Computed values

When the (11-23) surface of LaThC2 in R-3m is calculated with r2SCAN+rVV10, the E_vac − E_F is 2.54 eV.
When a (150) slab of Hf12N13 in I4/m, no. 87 is calculated with r²SCAN, the E_vac − E_F is 2.11 eV.
When the (211) surface of Pt3Sn in I4/mmm is calculated with r²SCAN, the E_vac − E_F is 4.80 eV.
We ran r²SCAN on a (103) slab of Ga2Pd2Ca in I4/mmm, no. 139 and found that its E_vac − E_F is 3.91 eV.